DFT results

Crystal  Symmetry  System  Functional  Remark  Surface energy γ [J/m2]  experimental value
CoNi  Fd-3m, cubic  (001) surface plane, film 3.5 angstroms in thickness  rev-vdW-DF2  doubtful: it includes the strain energy of another functional's geometry  2.67  -
wurtzite ZnTe  P6_3mc, hexagonal  (11-20) surface plane, film 6.4 angstroms in thickness  BLYP  doubtful: it includes the strain energy of another functional's geometry  0.13  ZnTe (F-43m): surface energy 0.56 J/m² ((110) face, fracture energy, fracture experiments)
ScGaAlN3  P3m1, trigonal  (11-20) surface plane, film 4.8 angstroms in thickness  r2SCAN  -  1.84  -
TiVGe2Si2  F222  (110) surface, 6.2 Å film  PET-MAD-S 1.6 (machine-learned potential)  -  1.73  -
SrCu2O3  Cmmm, orthorhombic  (100) surface plane, film 3.9 angstroms in thickness  WC  doubtful: it includes the strain energy of another functional's geometry  1.11  -
Sn2SSe  R-3m  (11-20) surface, 4.1 Å film  optB86b-vdW  doubtful: it includes the strain energy of another functional's geometry  0.30  -
cubic Na3SbSe4  -  (001) surface plane, film 11.1 angstroms in thickness  PBE  doubtful: it includes the strain energy of another functional's geometry  0.16  -
Co3Pd2  C2/m, monoclinic  (001) surface plane, film 8.2 angstroms in thickness  PBEsol  -  2.30  -
ZnFeTe2  P-3m1, trigonal  (11-20) surface plane, film 4.2 angstroms in thickness  PBE  doubtful: it includes the strain energy of another functional's geometry  0.19  -
Co3Ag  Pmmn, orthorhombic  (100) surface plane, film 8.2 angstroms in thickness  PBE  doubtful: it includes the strain energy of another functional's geometry  1.50  -
AgAl  R-3m, rhombohedral  (10-10) surface plane, film 6.7 angstroms in thickness  PET-MAD-S 1.6 (machine-learned potential)  -  0.98  -
InScN2  P3m1  (11-20) surface, 5.3 Å film  PBEsol  -  1.59  -
HfSe2  P21/c  (001) surface, 6.6 Å film  RPBE  doubtful: it includes the strain energy of another functional's geometry  0.20  -
ZrO2  P42/nmc  (100) surface, 9.1 Å film  PBEsol  doubtful: it includes the strain energy of another functional's geometry  1.51  ZrO2 (tetragonal, P42/nmc): mean surface energy 0.9 J/m² (nanostructure, surface enthalpy, nanocrystalline samples, area from XRD crystallite size, oxide melt solution calorimetry)
Sc2Al  P6_3/mmc, hexagonal  (11-20) surface plane, film 4.9 angstroms in thickness  CHGNet 0.3.0 (machine-learned potential)  -  0.84  -
AgCuAl  Imm2, orthorhombic  (100) surface plane, film 7.6 angstroms in thickness  r²SCAN+rVV10  doubtful: it includes the strain energy of another functional's geometry  1.65  -